Computed values

At the r²SCAN level, YCuGa4 (Cmcm, #63) shows a real part of the dielectric constant at a wavelength of 633 nm of -9.5 and an imaginary dielectric function ε_2(633 nm) of 30.

At the r²SCAN level, Sc5Mg2RuRh2 (P4/mbm, #127) shows a λ at the reflectance dip of 430 nm and a reflectivity at the dip of 48 %.

At the r2SCAN+U level, Pr2NiCoO6 (R-3, #148) shows a 2p-projected electron count per O site in the occupied bands of 5.0 and a band center ε_2p − E_VBM of occupied O states of -2.95 eV.

At the r²SCAN level, CoPt (I41/amd, #141) shows an absorption cross section per particle volume (C_abs/V) for a small sphere immersed in water, 400 to 700 nm of 12 μm²/μm³ and an absorption cross section per particle volume (C_abs/V) for a small sphere immersed in water, 700 to 1350 nm of 3.7 μm²/μm³.

At the r2SCAN+rVV10 level, C6H11I3N2 (P-1) shows an average volume of carbon atoms by Bader partitioning of 9.6 Å³, an average volume of hydrogen atoms by Bader partitioning of 6.4 Å³, an average volume of nitrogen atoms by Bader partitioning of 11.2 Å³ and an average volume of iodine atoms by Bader partitioning of 48.4 Å³.

According to r²SCAN, Ba3RhPt6B2 (R-3m, #166) has an interband ε_2 at 0.5 eV of 38, an interband ε_2 at 0.75 eV of 40, an interband ε_2 at 1 eV of 55, an interband ε_2 at 1.25 eV of 31, an interband ε_2 at 1.5 eV of 22 and an interband ε_2 at 2 eV of 16.

According to r²SCAN, La2Ni2Cu3 (C2/m, #12) has an absorption cross section per particle volume (C_abs/V) for a small sphere immersed in water, 400 to 700 nm of 17 μm²/μm³ and an absorption cross section per particle volume (C_abs/V) for a small sphere immersed in water, 700 to 1350 nm of 4.7 μm²/μm³.

According to r²SCAN, ordered SrSn0.5Ge0.5 (Amm2, #38) has a cell volume per atom of 31.9 Å3/atom.